{"formula": "unsupported 6-cation-layer Hf0.5Zr0.5O2 (001) slab cleaved from the antipolar Pbca phase", "case": "indexed on a 10.0 × 5.2 × 5.1 Å cell, Hf and Zr in alternate planes, bare, doped with 1 Ti for Hf per 53 Å² cell, dopants in the outermost cation layer", "xc": "LDA on r2SCAN+rVV10 geometries", "remark": "not checked against measurements", "solution energy (taking up rutile TiO2 and giving off monoclinic HfO2) [eV per Ti]": -0.564, "change on doping in the vacuum-level step (face near the dopants minus far face) [eV]": 0.08}
{"formula": "a free-standing (001) film of 6 cation layers cut from monoclinic (P21/c) ZrO2", "case": "2×1 cell, bare, doped with 1 Ti for Zr per 54 Å² cell, dopants in the outermost cation layer", "xc": "LDA on r2SCAN+rVV10 geometries", "remark": "not checked against measurements", "solution energy (taking up rutile TiO2 and giving off monoclinic ZrO2) [eV per Ti]": -0.560, "change on doping in the vacuum-level step (face near the dopants minus far face) [eV]": -0.09}